Computed values

With r²SCAN, we obtain for Ga2 Se1 Si1 (space group I-42d, No. 122) a total magnetic moment per atom of 0.00 μ_B/atom.

Calculations on MgGa10O16 (space group R3m) with r²SCAN yield a total magnetic moment per atom of 0.00 μ_B/atom.

Calculations on Ge1 Pr1 Rh1 (space group Pnma, No. 62) with r²SCAN (remark: 4f moments left out) yield a total magnetic moment per atom of 0.00 μ_B/atom.

Calculations on In2BP3O12 (space group P63/m) with r2SCANh yield a total magnetic moment per atom of 0.00 μ_B/atom.